Simulation summary

When interstitial K in alpha-quartz SiO2 (P3221) (net spin 0 μB at charge +1 and 1 μB at charge 0) is calculated with DD-r2SCAN + one-dimensional multiphonon theory with HSE06 coupling (remark: one charge is never the lowest (negative U); one vibration describes it poorly; from an extrapolated curve; other routes probably dominate; such values missed their lab check badly, and real capture can be far faster), the σn (direct multiphonon, 300 K, q = +1) is 1.8e-20 cm².
We ran HISS + one-dimensional multiphonon theory with HSE06 coupling on a N interstitial (N_i) in β-trisilicon tetranitride (spin state with total moment 1 μB for defect charge 0 and 0 μB for defect charge -1, metastable form of the defect at charge 0) (remark: from an extrapolated curve; near or past the s-wave limit, so it only shows fast capture; such values missed their lab check badly, and real capture can be far faster) and found that its σp(T = 300 K) for direct multiphonon capture of a hole at a defect of charge -1 is 8.3e-15 cm².
When Hf-site Au (Au_Hf) in monoclinic hafnium dioxide (spin state with total moment 0 μB for defect charge +1 and 1 μB for defect charge 0, metastable form of the defect at charge 0) is calculated with r2SCAN + one-dimensional multiphonon theory with HSE06 coupling (remark: one charge is never the lowest (negative U); from an extrapolated curve; other routes probably dominate; such values missed their lab check badly, and real capture can be far faster), the σn (direct multiphonon, 300 K, q = +1) is 2.4e-24 cm².
We ran DD-r2SCAN + one-dimensional multiphonon theory with HSE06 coupling on a vacant O site (Va_O) in zinc monoxide (N↑ − N↓ equivalent to 1 μB at q = +1 and 0 μB at q = 0) (remark: one charge is never the lowest (negative U); from an extrapolated curve; near or past the s-wave limit, so it only shows fast capture; such values missed their lab check badly, and real capture can be far faster) and found that its σn (direct multiphonon, 300 K, q = +1) is 2.6e-12 cm².
We ran HSE06 + one-dimensional multiphonon theory on Rh on Ga's site in InGaZnO4 (P2/m) (with its cations ordered, net spin 2 μB at charge 0 and 1 μB at charge -1) (remark: from an extrapolated curve; other routes probably dominate; such values missed their lab check badly, and real capture can be far faster) and found that its σp(T = 300 K) for direct multiphonon capture of a hole at a defect of charge -1 is 7.9e-24 cm², its σp(T = 450 K) for direct multiphonon capture of a hole at a defect of charge -1 is 4.3e-22 cm², its hole capture coefficient Cp at 300 K by direct multiphonon capture, initial charge state -1 is 6.4e-17 cm³/s and its thermal activation energy of σp near 300 K, hole capture by the defect in charge state -1 is 0.23 eV.
When W on Si's site in 4H-SiC (P63mc) (on the quasi-cubic site of Si, net spin 0 μB at charge +2 and 1 μB at charge +1) is calculated with HISS + one-dimensional multiphonon theory with HSE06 coupling (remark: other routes probably dominate; such values missed their lab check badly, and real capture can be far faster), the σp(T = 300 K) for direct multiphonon capture of a hole at a defect of charge +1 is 7.9e-22 cm².
When a vacant O site (Va_O) in hafnium zirconate (Pc, monoclinic) (O site, 2 Hf + 1 Zr neighbours at a mean 2.11 Å, net moment 0 μB at charge +2 and 1 μB at charge +1) is calculated with DD-r2SCAN + one-dimensional multiphonon theory with HSE06 coupling (remark: from an extrapolated curve; near or past the s-wave limit, so it only shows fast capture; such values missed their lab check badly, and real capture can be far faster), the σn (direct multiphonon, 300 K, q = +2) is 4.5e-16 cm².
We ran HISS + one-dimensional multiphonon theory with HSE06 coupling on N-site Si (Si_N) in gallium mononitride (N↑ − N↓ equivalent to 2 μB at q = +1 and 1 μB at q = 0) (remark: one charge is never the lowest (negative U); the same atoms are lower as another defect; the carrier changes its orbital on the way; from an extrapolated curve; such values missed their lab check badly, and real capture can be far faster) and found that its σp(T = 300 K) for direct multiphonon capture of a hole at a defect of charge 0 is 3e-18 cm².
We ran DD-r2SCAN + one-dimensional multiphonon theory with HSE06 coupling on N on O's site in beta-Ga2O3 (C2/m) (on the O site with 3 Ga neighbours at a mean 1.91 Å, net spin 1 μB at charge +2 and 0 μB at charge +1, in a metastable form at charge +1) (remark: the host also self-traps holes; the repulsion is overstated; such values missed their lab check badly, and real capture can be far faster) and found that its σp(T = 300 K) for direct multiphonon capture of a hole at a defect of charge +1 is 1.2e-21 cm².
When a pair made of Ga-site Si and a vacant As site (Si_Ga–Va_As) in gallium monoarsenide (N↑ − N↓ equivalent to 1 μB at q = +1 and 0 μB at q = 0) is calculated with DD-r2SCAN + one-dimensional multiphonon theory with HSE06 coupling (remark: one charge is never the lowest (negative U); from an extrapolated curve; other routes probably dominate; such values missed their lab check badly, and real capture can be far faster), the σn (direct multiphonon, 300 K, q = +1) is 1.8e-20 cm².
We ran HSE06 + one-dimensional multiphonon theory on a pair made of C on a lattice site and Zn on a lattice site (C_Si–Zn_Si) in elemental silicon (N↑ − N↓ equivalent to 2 μB at q = 0 and 1 μB at q = -1) (remark: the spin is unsure; from an extrapolated curve; other routes probably dominate; such values missed their lab check badly, and real capture can be far faster) and found that its σn (direct multiphonon, 300 K, q = 0) is 7.4e-22 cm², its σn (direct multiphonon, 150 K, q = 0) is 2.8e-24 cm², its σn (direct multiphonon, 450 K, q = 0) is 2.4e-20 cm², its electron trapping coefficient at 300 K via direct multiphonon emission, trap charge state 0 prior to capture is 1.5e-14 cm³/s and its Ea of the electron capture cross section around 300 K, defect initially in charge state 0 is 0.23 eV.
We ran HSE06 + one-dimensional multiphonon theory on Ga-site Ir (Ir_Ga) in CuAu-type InGaAs2 (N↑ − N↓ equivalent to 1 μB at q = +1 and 2 μB at q = 0) (remark: the spin is unsure; from an extrapolated curve; such values missed their lab check badly, and real capture can be far faster) and found that its σp(T = 300 K) for direct multiphonon capture of a hole at a defect of charge 0 is 1.7e-15 cm², its σp(T = 150 K) for direct multiphonon capture of a hole at a defect of charge 0 is 2.3e-16 cm², its σp(T = 450 K) for direct multiphonon capture of a hole at a defect of charge 0 is 4e-15 cm², its hole capture coefficient Cp at 300 K by direct multiphonon capture, initial charge state 0 is 3e-08 cm³/s and its thermal activation energy of σp near 300 K, hole capture by the defect in charge state 0 is 0.06 eV.
When a vacancy of Al in alpha-Al2O3 (R-3c) (net spin 2 μB at charge +1 and 3 μB at charge 0, in a metastable form at charge 0) is calculated with HSE06 + one-dimensional multiphonon theory (remark: a lower electronic state was found; one vibration describes it poorly; near or past the s-wave limit, so it only shows fast capture; such values missed their lab check badly, and real capture can be far faster), the σp(T = 300 K) for direct multiphonon capture of a hole at a defect of charge 0 is 4.8e-14 cm², the σp(T = 150 K) for direct multiphonon capture of a hole at a defect of charge 0 is 6.3e-14 cm², the σp(T = 450 K) for direct multiphonon capture of a hole at a defect of charge 0 is 4e-14 cm², the hole capture coefficient Cp at 300 K by direct multiphonon capture, initial charge state 0 is 3.8e-07 cm³/s and the thermal activation energy of σp near 300 K, hole capture by the defect in charge state 0 is -0.01 eV.
We ran HISS + one-dimensional multiphonon theory with HSE06 coupling on Zr-site Li (Li_Zr) in m-zirconium oxide (N↑ − N↓ equivalent to 1 μB at q = 0 and 0 μB at q = -1) (remark: such values missed their lab check badly, and real capture can be far faster) and found that its σn (direct multiphonon, 300 K, q = 0) is 4.8e-24 cm².
When La-site Mn (Mn_La) in hexagonal lanthanum(III) oxide (P-3m1, trigonal) (spin state with total moment 3 μB for defect charge +1 and 4 μB for defect charge 0, metastable form of the defect at charge 0) is calculated with HSE06 + one-dimensional multiphonon theory (remark: one charge is never the lowest (negative U); from an extrapolated curve; other routes probably dominate; such values missed their lab check badly, and real capture can be far faster), the σn (direct multiphonon, 300 K, q = +1) is 1.6e-21 cm², the σn (direct multiphonon, 150 K, q = +1) is 8.7e-23 cm², the σn (direct multiphonon, 450 K, q = +1) is 2.4e-20 cm², the electron trapping coefficient at 300 K via direct multiphonon emission, trap charge state +1 prior to capture is 1.8e-14 cm³/s and the Ea of the electron capture cross section around 300 K, defect initially in charge state +1 is 0.16 eV.
We ran HSE06 + one-dimensional multiphonon theory on a pair made of P-site O and Ga-site Zn (O_P–Zn_Ga) in gallium monophosphide (N↑ − N↓ equivalent to 1 μB at q = -1 and 0 μB at q = -2) (remark: one charge is never the lowest (negative U); the pair isn't bound at some charges; one vibration describes it poorly; from an extrapolated curve; other routes probably dominate; such values missed their lab check badly, and real capture can be far faster) and found that its σp(T = 300 K) for direct multiphonon capture of a hole at a defect of charge -2 is 7.2e-19 cm², its σp(T = 150 K) for direct multiphonon capture of a hole at a defect of charge -2 is 2.3e-20 cm², its σp(T = 450 K) for direct multiphonon capture of a hole at a defect of charge -2 is 6.8e-18 cm², its hole capture coefficient Cp at 300 K by direct multiphonon capture, initial charge state -2 is 1e-11 cm³/s and its thermal activation energy of σp near 300 K, hole capture by the defect in charge state -2 is 0.15 eV.
We ran HISS + one-dimensional multiphonon theory with HSE06 coupling on a vacant In site (Va_In) in bixbyite indium sesquioxide (In site with 6 O ligands, mean bond length 2.19 Å, net spin moment 2 μB when the charge is +1 and 1 μB when it is 0) (remark: the same atoms are lower as another defect; other routes probably dominate; depends on where the coupling is taken; such values missed their lab check badly, and real capture can be far faster) and found that its σn (direct multiphonon, 300 K, q = +1) is 2.1e-16 cm².
When a pair made of N on a lattice site and Si on a lattice site (N_Ge–Si_Ge) in germanium (N↑ − N↓ equivalent to 0 μB at q = +1 and 1 μB at q = 0) is calculated with HSE06 + one-dimensional multiphonon theory (remark: such values missed their lab check badly, and real capture can be far faster), the σp(T = 300 K) for direct multiphonon capture of a hole at a defect of charge 0 is 1.3e-16 cm², the σp(T = 150 K) for direct multiphonon capture of a hole at a defect of charge 0 is 9.3e-18 cm², the σp(T = 450 K) for direct multiphonon capture of a hole at a defect of charge 0 is 2.8e-16 cm², the hole capture coefficient Cp at 300 K by direct multiphonon capture, initial charge state 0 is 2.5e-09 cm³/s and the thermal activation energy of σp near 300 K, hole capture by the defect in charge state 0 is 0.06 eV.